Computed values

Within r²SCAN+rVV10, a surface Co atom (bonded to 9 Co, and to Br of the adsorbate; level with the adsorbate-free surface's top heavy atom; one of 8 alike) beside reacted SiBr4 (split into BrSi (on Co) and 3 × Br (on Co)) on bare (0001)-oriented cobalt surface (coverage 1.19 per nm²) (remark: other products may be lower) is found to have a Co-Co bond length (min) of 2.41 Å, a longest Co–Co bond of 2.49 Å and a Co–Br bond length to the adsorbate of 2.45 Å.